* Si0.5Ge0.5(100)-(2×1):Cl (1 Cl per dimer atom), reaction SiHCl3 → SiHCl2* + Cl* (opening one of the surface's Si-Ge bonds), A = 1.22 nm² per cell: ωB97M-V//r²SCAN+rVV10 (remark: not checked against measurements; one random arrangement of the alloy) final-state energy with products adsorbed, relative to reactants at infinite separation 1.09 eV
* Ru(0001) with 8.9 O/nm² on the terrace, etch step *RuO3 + *O → RuO4(g) (the Ru is an adatom, and takes O from the terrace), surface area of 1.01 nm² per cell: r²SCAN+rVV10 (remark: not checked against measurements) ΔE to the separated products 4.33 eV, ΔE_rxn before desorption of the products 1.10 eV, product desorption energy 3.23 eV, reaction energy with the product kept adsorbed in its lowest-energy geometry found 0.50 eV, desorption energy of the gaseous product relative to its most stable adsorbed state found 3.83 eV
* AlI3(a) → AlI2(a) + I(a) on the Mo(111) facet: RPBE//rev-vdW-DF2 (remark: this method puts whole depositions too far uphill) reaction energy at infinite separation of the adsorbed species -0.59 eV
* reaction Al(CH3CH(CH2)CH3)(Cp)* → Al(CH3CH(CH2)CH3)* + (Cp)* on Al-terminated Al3Ta(110): RPBE//rev-vdW-DF2 (remark: this method puts whole depositions too far uphill) reaction energy at infinite separation of the adsorbed species -0.15 eV
* Si(100)-(2×1) slab fully H-capped at the dimers, one H per dimer atom, etch step (*Si)2(*SiH)GeH + HCl(g) → (*Si)(*SiH)GeHCl + *SiH (HCl breaking the Ge-Si back bond; Ge in place of the reacting Si atom), surface area of 1.18 nm² per cell: r²SCAN+rVV10 (remark: not checked against measurements) ΔE from the separated reactants to the product 0.12 eV
* non-crystalline Al2O3 with 7.2 surface OH groups per square nanometer, reaction EtI → I* + C2H5* (EtI = iodoethane), A = 1.11 nm² per cell: rev-vdW-DF2//r²SCAN+rVV10 (remark: not checked against measurements; one patch of a glass that a learned potential made; other bonds change too; the slab has a lower form) E(adsorbed products) − E(separated reactants), with the surface annealed -0.14 eV
* Nb(110) with 3.3 Br/nm² on the terrace, etch step *NbBr + *Br → NbBr2(g) (the Nb is an adatom, and takes Br from the terrace), surface area of 1.23 nm² per cell: RPBE//r²SCAN+rVV10 (remark: not checked against measurements; the open-shell product is less sure) ΔE to the separated products 3.75 eV, product desorption energy 3.87 eV
* borosilicate glass with four B to 15 Si (modelled as Si30B8O72), reaction Si-O + H2O → Si-OH + H-O of one molecule with one Si-O bond, at one 1.63 Å bond picked as typical, with the attacked Si bonded to 4 O, and the leaving O to 2 Si at an angle of 140° to the bond: r²SCAN+rVV10 (remark: this method missed its lab check on reaction energies; the glass is a bond-switching model) energy of reaction from the separated gas molecule and glass, negative when energetically favored 0.39 eV
* amorphous TiO2 with 4.1 OH per nm², reaction C6H6N* + H2O → aniline + OH* at a full inhibitor layer of aniline (bound by aniline + OH* → C6H6N* + H2O; 2.7 per nm²), 1.46 nm² cell: optB88-vdW//r²SCAN+rVV10 (remark: r2SCAN+rVV10 missed its lab check on layers' densities and losses; one patch of a glass that a learned potential made) final-state energy with products adsorbed, relative to reactants at infinite separation -1.05 eV, ΔE_rxn (separated reactants → separated products) -0.06 eV, desorption energy of the gaseous by-product 0.99 eV
* non-crystalline HfO2 with 6.7 surface OH groups per square nanometer, reaction O-[C4H12NSi]* + Hf(NEtMe)4 → O-Hf(NEtMe)3* + [C4H12NSi]NEtMe (Hf(NEtMe)4 = tetrakis(ethylmethylamido)hafnium) at a full inhibitor layer of bis(dimethylamino)dimethylsilane (bound by SiMe2(NMe2)2 + H* → SiC4H12N* + C2H7N; 1.7 per nm²), A = 1.19 nm² per cell: ωB97M-V//r²SCAN+rVV10 (remark: not checked against measurements; one patch of a glass that a learned potential made; other bonds change too) final-state energy with products adsorbed, relative to reactants at infinite separation -0.23 eV, ΔE_rxn (separated reactants → separated products) -0.58 eV
* the reaction Hf(NH2)Cl3* → Hf(NH)Cl3* + H* on Hf/N-terminated HfN(100): RPBE//rev-vdW-DF2 (remark: this method puts whole depositions too far uphill; the program warned about an electronic state) reaction energy at infinite separation of the adsorbed species -0.37 eV
* H-capped germanium (100)-(2×1) surface, one H on each atom of the dimers, reaction Ge-H* + GeCl4 → Ge-Cl* + GeHCl3, A = 1.28 nm² per cell: optB88-vdW//r²SCAN+rVV10 (remark: not checked against measurements) final-state energy with products adsorbed, relative to reactants at infinite separation -0.76 eV, ΔE_rxn (separated reactants → separated products) -0.34 eV, desorption energy of the gaseous by-product 0.42 eV